Computed values

Q: What does MACE-MPA-0+D3(BJ) (machine-learned potential) give for a neutral P vacancy (next to 4 Al) in BAl3P2As2 [P3m1] (32-atom cell, from the pure elements)?
A: The formation enthalpy is 3.32 eV.

Q: What does PBE0@PBE give for substitutional Si on the Hf site in HfO2 [P4_2/nmc, tetragonal] (biaxial ε_∥ = +3% on (001), 12.5% Si)?
A: The calculated maximum gap around the Fermi energy is 6.466 eV and the calculated E_gap (HOMO-LUMO) is 6.466 eV.
In the lab, undoped HfO2 (amorphous) shows a band gap of 5.7 eV (electron energy loss spectroscopy).

Q: What does DFT-PBEsol give for the HfIn (010) surface [Pnma, orthorhombic] (6.1 Å thick film)?
A: The E_vac − E_F is 4.38 eV.

Q: What does DFT-r2SCAN give for a (111) film of PtFe3 (approximately 8 Å thick)?
A: The E_vac − E_F is 5.01 eV.